| crystal | symmetry | system | theory | energy of the first inflection in the carbon K-edge XANES in the full core-hole (FCH) approximation [eV] | energy of the first absorption maximum at the carbon K edge in the full-core-hole (FCH) approximation [eV] | X-ray absorption cross section at the first maximum of the carbon K edge in the full-core-hole approximation [Mb] | position of the most intense feature in the carbon K-edge spectrum calculated with a full 1s hole [eV] |
|---|---|---|---|---|---|---|---|
| Cs2Sr(CO3)2 | R-3m, no. 166 | element: C, hole: whole | r2SCAN, with a whole hole | 289.0 | 289.4 | 9.453 | 289.4 |